DFT results

InGaPSb (P2221) was studied in SCAN, where its computed band gap equals 0.00 eV.